[r2SCAN+rVV10] LiAlS2 (space group I-42d): hole mass (harmonic mean over directions) = 0.742 m_e